## ferroselite (FeSe₂), (010) facet, t_film = 8.7 Å
PBEsol results
remark: doubtful: it includes the strain energy of another functional's geometry
surface formation energy: 1.24 J/m^2

## rock-salt KCl (110) surface (Fm3̄m), t_film = 13.3 Å
rSCAN results
remark: doubtful: it includes the strain energy of another functional's geometry
surface formation energy: 0.29 J/m^2
experimental value: KCl (Fm-3m): mean surface energy 0.11 J/m² (298 K)

## PbSrNb₂O₆ (100) surface (I4̄2m), t_film = 8.6 Å
PBE results
surface formation energy: 0.95 J/m^2

## ordered Hf₀.₅Ti₀.₅Ge (010) surface (Amm2), t_film = 5.7 Å
AM05 results
remark: doubtful: it includes the strain energy of another functional's geometry
surface formation energy: 1.82 J/m^2

## ordered Sc₀.₈In₀.₂N (100) surface (C2/m), t_film = 13.8 Å
r2SCAN results
surface formation energy: 3.44 J/m^2

## ordered Sc₀.₅In₀.₅N (112̄0) surface (R3̄m), t_film = 6.6 Å
PET-MAD-S 1.6 (machine-learned potential) results
surface formation energy: 2.23 J/m^2

## HfZrZn (110) surface (I4mm), t_film = 4.5 Å
PBE results
remark: doubtful: it includes the strain energy of another functional's geometry
surface formation energy: 1.69 J/m^2

## PtNiSi2 (Pmc21), (010) surface, 17.4 Å film
PBE+rVV10L results
remark: doubtful: it includes the strain energy of another functional's geometry
surface formation energy: 2.32 J/m^2

## NbMoN2 (P-6m2), (11-20) surface, 8.9 Å film
AM05 results
remark: doubtful: it includes the strain energy of another functional's geometry
surface formation energy: 2.01 J/m^2

## alpha-PbO₂ (100) surface, t_film = 10.1 Å
PBEsol results
surface formation energy: 1.17 J/m^2

## TiNbRu2 (Fm-3m), (110) surface, 8.8 Å film
PBE results
surface formation energy: 2.10 J/m^2

## half-Heusler VFeSb (110) surface, t_film = 4.0 Å
PET-OMat-S (machine-learned potential) results
surface formation energy: 1.53 J/m^2

## IrPd2NiGe2 (P-4m2), (001) surface, 19.3 Å film
SevenNet-0 (machine-learned potential) results
surface formation energy: 0.95 J/m^2

## Co2Cu2Al (Imm2), (110) surface, 6.2 Å film
PET-OMat-S (machine-learned potential) results
surface formation energy: 1.54 J/m^2

## LiPt (112̄0) surface (P6̄m2), t_film = 6.9 Å
PBE results
surface formation energy: 1.45 J/m^2

## α-WB (110) surface (I4₁/amd), t_film = 4.4 Å
r2SCAN results
surface formation energy: 2.47 J/m^2

## α-HGaO₂ (010) surface (Pnma), t_film = 6.0 Å
MACE-MPA-0 (machine-learned potential) results
surface formation energy: 0.95 J/m^2

## tetragonal SiS₂ (110) surface, t_film = 10.0 Å
SevenNet-l3i5 (machine-learned potential) results
surface formation energy: 0.48 J/m^2

## Ga₂AlP₃ (100) surface (Imm2), t_film = 11.7 Å
PBE results
surface formation energy: 0.81 J/m^2

## K₄ZnPAs (112̄0) surface (R3m), t_film = 8.5 Å
PBEsol results
surface formation energy: 0.33 J/m^2

## tetragonal WSi₂ (001) surface, t_film = 3.9 Å
PBEsol results
surface formation energy: 2.69 J/m^2

## ordered GaP₀.₂As₀.₈ (112̄0) surface (R3m), t_film = 7.9 Å
MACE-MPA-0 (machine-learned potential) results
surface formation energy: 0.58 J/m^2

## alpha-MoB₂ (112̄0) surface (P6/mmm), t_film = 10.6 Å
r2SCAN results
surface formation energy: 2.18 J/m^2

## NiAl₆ (112̄0) surface (R3̄m), t_film = 7.1 Å
PBEsol results
surface formation energy: 1.28 J/m^2

## LaCo₂Ge₂ (101) surface (I4/mmm), t_film = 11.4 Å
revPBE results
surface formation energy: 1.36 J/m^2

## MnPd₂Li (110) surface (Fm3̄m), t_film = 4.3 Å
r2SCAN results
remark: doubtful: it includes the strain energy of another functional's geometry
surface formation energy: 1.30 J/m^2

## YSc₂InN₄ (100) surface (I4̄m2), t_film = 9.3 Å
PET-OMat-S (machine-learned potential) results
surface formation energy: 0.88 J/m^2

## ordered CoGe₀.₅Si₀.₅ (100) surface (P2₁), t_film = 9.0 Å
PET-OMat-S (machine-learned potential) results
surface formation energy: 1.41 J/m^2

## ordered ZnSe₀.₆Te₀.₄ (100) surface (Imm2), t_film = 8.2 Å
PET-MAD-S 1.6 (machine-learned potential) results
surface formation energy: 0.38 J/m^2

## YSc₂N₃ (010) surface (Immm), t_film = 4.6 Å
PBE results
remark: doubtful: it includes the strain energy of another functional's geometry
surface formation energy: 0.96 J/m^2

## AlNO₄ (100) surface (I4̄), t_film = 6.9 Å
r2SCAN+rVV10 results
remark: doubtful: it includes the strain energy of another functional's geometry
surface formation energy: -0.24 J/m^2

## chalcopyrite BeSiN2 (I-42d), (110) surface, 8.6 Å film
SevenNet-0 (machine-learned potential) results
surface formation energy: 2.23 J/m^2